Calculated properties

| formula | symmetry | case | lab value | method | remark | result |
|---|---|---|---|---|---|---|
| monoclinic As2Se3 | C2/m, no. 12 | - | As2Se3 (phase not stated): formation enthalpy -24.5 kcal/mol (298 K) | r²SCAN+D3(BJ) | - | ΔH_f -0.1 eV per atom |
| orthorhombic RhZrMg | Pnma, no. 62 | (0 0 1) slab, 12.2 Å thick film | - | r²SCAN+rVV10 | doubtful: it includes the strain energy of another functional's geometry | surface energy 2.1 J/m² |
| trigonal Ga3In5Te4Se4 | P3m1, no. 156 | I substituting for Se (I_Se) (site 2 of 4), 1-in-12 replacement | - | HSE06+D3(BJ) | - | calculated largest spacing between adjacent energy levels near the Fermi level 0.678 eV; calculated energy separation between the highest filled and lowest empty states 0.000 eV |
| TlAsTe2 | R3m | (11-20) surface, 6.2 Å film | - | r²SCAN | - | conduction band minimum below the vacuum level 4.1 eV |
| tetragonal CoGdSi3 | I4mm, no. 107 | (1 0 0) slab, 8.1 Å thick film | - | GGA-PBEsol | - | mean nearest-neighbour distance 2.350 Å; slab thickness d between the centres of the outermost atoms 6.239 Å; shortest interatomic distance d_min 2.164 Å |
| orthorhombic AgYSSe | Cmm2, no. 35 | neutral S antisite on the Se site (S_Se), relative to the pure elements, supercell of 32 atoms | - | r²SCAN | - | formation energy -0.3 eV |
| tetragonal SnPt2MgSr | I-4m2, no. 119 | neutral vacancy on the Pt sublattice (V_Pt), relative to the pure elements, supercell of 25 atoms | - | PET-OMat-S (machine-learned potential) | - | formation energy 2.0 eV |
| Cu8Sb | - | (110)-oriented film, thickness ≈ 11 Å, Mn substituted for the outermost Cu | - | LDA | - | electronic DOS in a window of about ±0.2 eV centered on the Fermi energy 0.709 states/eV per atom; electron spin polarization in an energy window around E_F -26.84 %; maximum local spin moment 3.575 Bohr magnetons |